formula; case; functional; remark; log10 of the net rate per site in s⁻¹, ignoring competing reactions (150 °C); log10 of the net rate per site in s⁻¹, ignoring competing reactions (250 °C); log10 of the net rate per site in s⁻¹, ignoring competing reactions (350 °C); log10 of the net rate per site in s⁻¹, ignoring competing reactions (450 °C)
methylated amorphous SiO2 as a model for SiOCH, with 2.8 Si–CH3 nm⁻² and 1.4 OH nm⁻²; reaction OH* + EtOH → OEt* + H2O (EtOH = ethanol), 1.45 nm² supercell, gas pressure 10 Pa; transition-state theory on ωB97M-V//r²SCAN+rVV10; "r2SCAN+rVV10 missed its lab check on sticking probabilities; one patch of a glass that a learned potential made; the slab may have a lower form; with estimated vibrations"; -7.2; -5.9; -5.0; -4.4